First-principles data

- α-cristobalite SiO2(101) with 4.9 single silanols per nm², band of the Si-O stretch of OH bonded to Si (mixed with the bend of OH bonded to Si; motion of the slab's own bonds; the lower in wavenumber of 2 such; 2 modes per cell) at the reacting site before the step B-O-H* + Hf(NMe2)4 → B-O-Hf(NMe2)3* + HNMe2 (earlier: BCl3 binds at O-H and loses Cl as HCl, then H2O replaces the grafted group's Cl with OH, releasing HCl (twice)), 1.6 nm² cell: r2SCAN+rVV10 (remark: such values missed their lab check in r2SCAN+rVV10) harmonic wavenumber of the band's lowest mode 940 cm-1, harmonic wavenumber of the band's highest mode 949 cm-1